First-principles data

Formula, Symmetry, Case, Theory, Result
beryllium diphosphide, "P21/c, No. 14", -, GLLB-SC, calculated energy band gap 1.71 eV
ZnAl5Y4, "Amm2, No. 38", -0.5% uniaxial strain parallel to [100], DFT-r2SCAN, volume per atom 22.3 Å³/atom
magnesium hexafluorostannate, "Fm-3m, No. 225", -, PBEsol+D3, calculated energy band gap 5.04 eV
Ba5Sb2OSe, "P4/mmm, No. 123", -, DFT (LDA), "calculated direct gap E_g,dir 0.500 eV"